Calculated properties

At the r2SCAN meta-GGA level, the (0 1 0) face of Cl3K2Rb [Immm] (9.5 Å thin film) shows a mean nearest-neighbour (NN) spacing of 3.166 angstrom, a geometric slab thickness excluding atomic radii of 6.504 angstrom and a shortest interatomic distance of 3.140 angstrom.

According to r2SCAN meta-GGA, a neutral C interstitial in SrScPt2In [I-4m2] (25-atom cell) has a maximum host-atom displacement of 0.220 angstrom.

At the r2SCAN meta-GGA level, the (11-20) surface of Eu2H3Br [P-3m1] (5.9 Å film) shows an electron affinity of 1.36 eV.

At the HSE06 hybrid DFT level, the (11-20) face of Br6HgRbSc [P312] (10.6 Å thin film) shows a computed smallest direct gap of 3.288 eV.

At the GGA-PBEsol level, the (11-20) face of Al4NP3 [R3m] (5.5 Å thin film) shows a surface formation energy of 0.85 J m⁻².

According to r2SCAN meta-GGA, the (1 0 0) face of Cr3O8Zn2 [C2/m] (9.5 Å thin film) has a max. atomic spin moment m_s of 1.839 μ_B.

At the OFR2 level, a neutral Ag vacancy in AgCu2 [I4/mmm] (27-atom cell, Cu-rich) (remark: doubtful: it includes the strain energy of another functional's geometry) shows a formation energy of 1.17 eV.

At the GGA-PBEsol level, the neutral Va(Ge) defect (site 2 of 8) in ordered Sn0.4375Si0.0625Ge0.5 [P1] (relative to the pure elements, supercell of 32 atoms) (remark: doubtful) shows a formation energy of 0.71 eV.

According to r2SCAN+SOC, a neutral Ga vacancy in Sc5Ga2Te [Fmmm] (32-atom cell) has an electronic density of states near the Fermi level (within about 0.4 eV) of 1.075 states/eV per atom.

At the MACE-MPA-0 (machine-learned potential) level, CrZn4 [I4/m] shows an E_f of 0.11 eV per atom.

According to HSE06 hybrid DFT, the In(Hg) defect in a sheet of HgI2 (mercury(II) iodide) (substituted fraction x = 1/8) has a computed maximum bandgap in the neighbourhood of the Fermi energy of 2.164 eV and a computed ε(lowest unoccupied) − ε(highest occupied) of 0.000 eV.

According to r2SCAN meta-GGA, the neutral Sb(P) defect (site 1 of 3) in ordered InP0.75Sb0.25 [P1] (relative to the pure elements, supercell of 32 atoms) has a formation energy of 0.32 eV.

According to HSE06 hybrid DFT, the neutral Ag(Mo) defect (site 3 of 3) in AgMo5 [C2/m] (36-atom host supercell) has an electronic density of states near the Fermi level (within about 0.4 eV) of 0.468 states/eV per atom.

At the r2SCAN meta-GGA level, the Cr(Fe) defect in Fe4Pd5 [I4/mmm] (substituted fraction x = 1/12) shows an a of 8.019 angstrom, a length of lattice vector c of 3.922 angstrom, an average nearest-neighbor distance at the 12-coordinate dopant site of 2.723 angstrom and a lattice volume change on a per-atom basis of 0.859 %.

At the r2SCAN meta-GGA level, a neutral O interstitial in Cr2TiO4 [Fddd] (28-atom cell, from the pure elements) shows a formation energy of -2.25 eV.

According to r2SCAN+rVV10, the neutral Ar(i) defect in Al4FeSc2Si2 [I4/mmm] (relative to the pure elements, supercell of 36 atoms) has a formation energy of 6.52 eV.

According to HISS, LaB3O6 (lanthanum metaborate) [C2/c] has a computed maximum bandgap in the neighbourhood of the Fermi energy of 8.428 eV and a computed ε(lowest unoccupied) − ε(highest occupied) of 8.428 eV.

At the HSE06 hybrid DFT level, a (100) film of Mg4Pt2Ga3 (about 14 Å thick (on the ordered crystal's own axes), with In for the outermost Mg) shows an electronic density of states near the Fermi level (within about 0.2 eV) of 0.222 states/eV per atom.

At the GGA-PBEsol level, the Cd(In) defect (next to 3 Cu, 3 In and 8 Ni) in Cu3In4Ni5 [P3m1] (substituted fraction x = 1/12) shows a ΔE_sub of 0.32 eV.

According to GGA-PBEsol, the neutral Va(Sc) defect (site 2 of 2) in InN7Sc4Y2 [R-3m] (relative to the pure elements, supercell of 42 atoms) (remark: doubtful) has a formation energy of 9.61 eV.

According to M11-L, LaScVAsO8 [I-4m2] has an optical transition energy (median) of 8.025 eV.

At the GGA-PBEsol level, Pt2RuSc3 [P-3m1] (remark: doubtful: the cell is unstable against strain in DFT) shows an elastic constant C11 of 215.1 GPa, an elastic constant C12 of 144.4 GPa, an elastic constant C13 of 110.7 GPa, an elastic constant C33 of 248.2 GPa and an elastic constant C44 of 10.23 GPa.

According to GGA-PBEsol, the Ge(Al) defect in AgAlO8Se2 [C2/m] (substituted fraction x = 1/4) has a computed maximum bandgap in the neighbourhood of the Fermi energy of 0.850 eV and a computed ε(lowest unoccupied) − ε(highest occupied) of 0.000 eV.

At the GGA-PBEsol level, the (10-10) face of Co2IrPt [R-3m] (7.6 Å thin film) shows a work function of 5.10 eV.